| Compound | Case | Method | Remark | Voronoi spin population of the atom [electrons] |
|---|---|---|---|---|
| Si-I | (H_i–Ge_Si) defect complex, charge 0, spin 1/2, about C3v symmetry, nucleus: Si with 4 Si at 2.33 to 2.36 Å, 3.52 Å from the atom with the most spin, mean of 3 alike | r2SCAN on HSE06 geometries | this charge is never the stable one; probably depends on the cell's size | 0.013 |
| 4H-SiC | Fe_i, 4H polytype, charge -1, spin 1/2, about C1 symmetry, nucleus: Si with 4 C at 1.87 to 1.95 Å and 1 Fe at 2.25 Å, 2.25 Å from the atom with the most spin | DD-PBE0 on HSE06 geometries | - | -0.005 |
| monoclinic HfO2 | C_O, charge +1, spin 1/2, on the O site with 3 Hf at a mean 2.08 Å, about C1 symmetry, nucleus: Hf with 6 O at 2.07 to 2.25 Å and 1 C at 2.20 Å, 2.2 Å from the atom with the most spin | r2SCAN on HSE06 geometries | - | 0.015 |
| β-Si3N4 | (V_Si–Ge_Si) defect complex, charge -1, spin 1/2, about C1 symmetry, nucleus: Si with 4 N at 1.69 to 1.74 Å, 1.69 Å from the atom with the most spin | PBEsol on HSE06 geometries | - | 0.011 |
| low quartz (SiO2) | C_O, charge +1, spin 1/2, about C1 symmetry, nucleus: Si with 4 O at 1.59 to 1.64 Å, 4.24 Å from the atom with the most spin | r2SCAN on HSE06 geometries | this charge is never the stable one | 0.003 |